Calculated properties

orthorhombic BaSm2Ti3O10 (Cmcm) was studied in r2SCAN meta-GGA, where its 2p-projected electron count per O site in the occupied bands equals 4.9 and its occupied O 2p band center relative to the valence band maximum equals -2.19 eV.

Within r2SCAN+rVV10, C8H12Br2N5ORe (P-1) is found to have a 2p-projected electron count per N site in the occupied bands of 3.5, an occupied N 2p band center relative to the valence band maximum of -5.91 eV, a 1s-projected electron count per H site in the occupied bands of 0.6, an occupied H 1s band center relative to the valence band maximum of -6.75 eV, a 4p-projected electron count per Br site in the occupied bands of 5.5 and an occupied Br 4p band center relative to the valence band maximum of -2.32 eV.

Within r2SCAN meta-GGA, rhombohedral Sc4AgAu2Ga (R-3m) is found to have a 3d-projected electron count per Sc site in the occupied bands of 1.8, a band center ε_3d − E_F of occupied Sc states of -2.20 eV, a 4d-projected electron count per Ag site in the occupied bands of 9.7, a band center ε_4d − E_F of occupied Ag states of -5.44 eV, a 5d-projected electron count per Au site in the occupied bands of 9.6 and a band center ε_5d − E_F of occupied Au states of -5.23 eV.

Within r2SCAN meta-GGA, Dion–Jacobson layered perovskite rubidium calcium niobate is found to have a 4p-projected electron count per Rb site in the occupied bands of 6.0, an occupied Rb 4p band center relative to the valence band maximum of -9.24 eV, a 4d-projected electron count per Nb site in the occupied bands of 2.6, an occupied Nb 4d band center relative to the valence band maximum of -3.83 eV, a 2p-projected electron count per O site in the occupied bands of 5.0 and an occupied O 2p band center relative to the valence band maximum of -2.35 eV.

Within r2SCAN meta-GGA, orthorhombic BaRu2Ge2 (Fddd) is found to have a 5p-projected electron count per Ba site in the occupied bands of 6.0, a band center ε_5p − E_F of occupied Ba states of -13.34 eV, a 4d-projected electron count per Ru site in the occupied bands of 7.6, a band center ε_4d − E_F of occupied Ru states of -2.04 eV, a 4s-projected electron count per Ge site in the occupied bands of 1.4 and a band center ε_4s − E_F of occupied Ge states of -8.77 eV.

orthorhombic TmVO3 (Pnma) was studied in r2SCAN+U, where its 5d-projected electron count per Tm site in the occupied bands equals 1.2, its occupied Tm 5d band center relative to the valence band maximum equals -4.81 eV, its 3d-projected electron count per V site in the occupied bands equals 3.1, its occupied V 3d band center relative to the valence band maximum equals -2.51 eV, its 2p-projected electron count per O site in the occupied bands equals 5.0 and its occupied O 2p band center relative to the valence band maximum equals -4.23 eV.

Ti3Fe2Ni (P4/mmm) was studied in r2SCAN meta-GGA, where its 3d-projected electron count per Ti site in the occupied bands equals 2.9, its band center ε_3d − E_F of occupied Ti states equals -2.25 eV, its 3d-projected electron count per Fe site in the occupied bands equals 6.9, its band center ε_3d − E_F of occupied Fe states equals -2.02 eV, its 3d-projected electron count per Ni site in the occupied bands equals 8.8 and its band center ε_3d − E_F of occupied Ni states equals -2.61 eV.

PtRh5Te8 (F-43m) was studied in r2SCAN meta-GGA, where its 5p-projected electron count per Te site in the occupied bands equals 4.0 and its band center ε_5p − E_F of occupied Te states equals -3.66 eV.

orthorhombic Y5Ir2Te2 (Cmce) was studied in r2SCAN+rVV10, where its 5p-projected electron count per Te site in the occupied bands equals 4.6 and its band center ε_5p − E_F of occupied Te states equals -3.86 eV.

Ba3(UO2)2(As2O7)(AsO4)2 (C2/c) was studied in r2SCAN meta-GGA, where its 5p-projected electron count per Ba site in the occupied bands equals 6.0, its occupied Ba 5p band center relative to the valence band maximum equals -10.09 eV, its 6d-projected electron count per U site in the occupied bands equals 1.7, its occupied U 6d band center relative to the valence band maximum equals -3.12 eV, its 5f-projected electron count per U site in the occupied bands equals 2.6 and its occupied U 5f band center relative to the valence band maximum equals -1.50 eV.

Within r2SCAN meta-GGA, orthorhombic YNiCu2Ga (Imm2) is found to have a 4s-projected electron count per Ga site in the occupied bands of 1.3, a band center ε_4s − E_F of occupied Ga states of -6.78 eV, a 4p-projected electron count per Ga site in the occupied bands of 2.6 and a band center ε_4p − E_F of occupied Ga states of -3.29 eV.

orthorhombic Y4Cu5As8 (Amm2) was studied in r2SCAN meta-GGA, where its 4d-projected electron count per Y site in the occupied bands equals 2.1, its 3d-projected electron count per Cu site in the occupied bands equals 9.7, its band center ε_3d − E_F of occupied Cu states equals -3.37 eV, its 4s-projected electron count per As site in the occupied bands equals 1.6, its band center ε_4s − E_F of occupied As states equals -11.39 eV and its 4p-projected electron count per As site in the occupied bands equals 3.8.

In7Ga3 (P-1) was studied in r2SCAN meta-GGA, where its 4p-projected electron count per Ga site in the occupied bands equals 2.0 and its band center ε_4p − E_F of occupied Ga states equals -3.32 eV.

Y2GaAl3 (Pmm2) was studied in r2SCAN meta-GGA, where its 3p-projected electron count per Al site in the occupied bands equals 2.2 and its band center ε_3p − E_F of occupied Al states equals -2.88 eV.

triclinic Ti3Te5 (P-1) was studied in r2SCAN+rVV10, where its 3d-projected electron count per Ti site in the occupied bands equals 2.9, its band center ε_3d − E_F of occupied Ti states equals -2.26 eV, its 5s-projected electron count per Te site in the occupied bands equals 1.8, its band center ε_5s − E_F of occupied Te states equals -11.54 eV, its 5p-projected electron count per Te site in the occupied bands equals 4.4 and its band center ε_5p − E_F of occupied Te states equals -3.19 eV.

Within r2SCAN+rVV10, monoclinic Tl2YUS4 (P2/m) is found to have a 6s-projected electron count per Tl site in the occupied bands of 1.9, an occupied Tl 6s band center relative to the valence band maximum of -6.02 eV, a 6p-projected electron count per Tl site in the occupied bands of 0.9, a 4d-projected electron count per Y site in the occupied bands of 1.8, a 6d-projected electron count per U site in the occupied bands of 2.1 and a 5f-projected electron count per U site in the occupied bands of 3.1.